Calculations on W on Si's site in diamond cubic Si (Fd-3m) (neutral, 2 unpaired electrons) with r2SCAN yield a d_W–Si (4 nearest Si) of 2.44 Å and a W–Si stretching force constant for the 4 nearest Si neighbors of 10.3 eV/Å².